{"compound": "α-PtO2", "space_group": "P-3m1", "system": "sheet, 1 layer", "method": "LDA", "ionization potential (IP) [eV]": 7.44}
{"compound": "WSTe", "space_group": "R3m", "method": "optB88-vdW", "cell volume per atom [Å³ per atom]": 22.3}
{"compound": "CdZn3S3Te", "space_group": "P3m1", "system": "As substituting for Te, 1 in 4", "method": "r²SCAN", "length of lattice vector a [Å]": 3.973, "cell length c [Å]": 13.29, "average bond length at the dopant site (4 nearest neighbors) [Å]": 2.395, "change in average atomic volume [%]": -2.078}
{"compound": "NbTa2C3", "space_group": "I4/mmm", "method": "PBEsol", "length of lattice vector a [Å]": 3.140, "cell length c [Å]": 13.34, "crystal density [g/cc]": 12.40, "mean nearest-neighbor separation [Å]": 2.205, "shortest nearest-neighbor distance [Å]": 2.189}
{"compound": "tetragonal tungsten disilicide", "space_group": "I4/mmm", "method": "revPBE", "near-Fermi-level density of states (DOS, window half-width ≈ 0.2 eV) [states/eV per atom]": 0.083}
{"compound": "rhombohedral Sb", "space_group": "R-3m", "system": "(11-20) surface, 8.8 Å film", "method": "PBE", "E_vac − EF [eV]": 4.26, "experiment": "Sb (rhombohedral, R-3m): work function 4.55 eV"}
{"compound": "MnCdCl4", "space_group": "P2/m", "method": "LDA", "remark": "doubtful", "hole effective mass mh* harmonically averaged over directions [m_e]": 1.919}
{"compound": "Al4NiTi", "space_group": "Amm2", "method": "LDA", "near-Fermi-level density of states (DOS, window half-width ≈ 0.4 eV) [states/eV per atom]": 0.498}